{"compound": "m-ZrO2", "system": "Li substituting for Zr, charge -2, spin 1/2, about C1 symmetry, nucleus: O with 2 Zr at 2.17 to 2.23 Å and 1 Li at 2.18 Å, with the most spin", "method": "HSE06", "remark": "this charge is never the stable one", "principal ¹⁷O hyperfine value (smallest in size) [MHz]": 89.0, "principal ¹⁷O hyperfine value (middle in size) [MHz]": 89.7, "principal ¹⁷O hyperfine value (largest in size) [MHz]": -301, "core-polarization part of the isotropic ¹⁷O hyperfine coupling [MHz]": 111}
{"compound": "α-Al2O3", "system": "La–Hf defect pair (La_Al–Hf_Al), charge +2, spin 1/2, about C1 symmetry, nucleus: O with 4 Al at 1.88 to 2.23 Å and 1 O at 2.08 Å, with the most spin", "method": "HSE06", "principal ¹⁷O hyperfine value (smallest in size) [MHz]": 26.9, "principal ¹⁷O hyperfine value (middle in size) [MHz]": 27.1, "principal ¹⁷O hyperfine value (largest in size) [MHz]": -232, "core-polarization part of the isotropic ¹⁷O hyperfine coupling [MHz]": 72.8}
{"compound": "HfZrO4 (hafnium zirconium oxide)", "space_group": "Pc, no. 7", "system": "Y substituting for Hf, polar orthorhombic phase, Hf and Zr in alternate (001) planes, charge 0, spin 1/2, about C1 symmetry, nucleus: O with 1 Hf at 2.02 Å, 1 Zr at 2.14 Å and 1 Y at 2.43 Å, 2.36 Å from the atom with the most spin", "method": "HSE06", "remark": "a lower, rearranged state exists; the defect's images may have set the spin's place", "principal ¹⁷O hyperfine value (smallest in size) [MHz]": 13.5, "principal ¹⁷O hyperfine value (middle in size) [MHz]": 14.5, "principal ¹⁷O hyperfine value (largest in size) [MHz]": -144, "core-polarization part of the isotropic ¹⁷O hyperfine coupling [MHz]": 45.4}
{"compound": "monoclinic HfO2", "system": "Sr–C defect pair (Sr_Hf–C_O), charge -1, spin 1/2, on the O site with 3 Hf at a mean 2.08 Å, about C1 symmetry, nucleus: O with 3 Hf at 2.06 to 2.09 Å, 2.75 Å from the atom with the most spin", "method": "HSE06", "principal ¹⁷O hyperfine value (smallest in size) [MHz]": -9.42, "principal ¹⁷O hyperfine value (middle in size) [MHz]": -9.51, "principal ¹⁷O hyperfine value (largest in size) [MHz]": -23.7, "core-polarization part of the isotropic ¹⁷O hyperfine coupling [MHz]": 3.68}
{"compound": "MgO (magnesium oxide)", "system": "H–Ti defect pair (H_i–Ti_Mg), charge 0, spin 1/2, about Cs symmetry, nucleus: O with 5 Mg at 2.00 to 2.25 Å, 1 H at 2.01 Å and 1 Ti at 2.18 Å, 2.18 Å from the atom with the most spin", "method": "HSE06", "principal ¹⁷O hyperfine value (smallest in size) [MHz]": -4.88, "principal ¹⁷O hyperfine value (middle in size) [MHz]": 7.46, "principal ¹⁷O hyperfine value (largest in size) [MHz]": 11.4, "core-polarization part of the isotropic ¹⁷O hyperfine coupling [MHz]": 1.56}
{"compound": "α-quartz SiO2", "space_group": "P3221, no. 154", "system": "Ga–Al defect pair (Ga_Si–Al_Si), charge -1, spin 1/2, about C1 symmetry, nucleus: O with 1 Si at 1.58 Å and 1 Al at 1.71 Å, 2.71 Å from the atom with the most spin", "method": "HSE06", "principal ¹⁷O hyperfine value (smallest in size) [MHz]": -2.04, "principal ¹⁷O hyperfine value (middle in size) [MHz]": -2.26, "principal ¹⁷O hyperfine value (largest in size) [MHz]": -21.4, "core-polarization part of the isotropic ¹⁷O hyperfine coupling [MHz]": 5.06}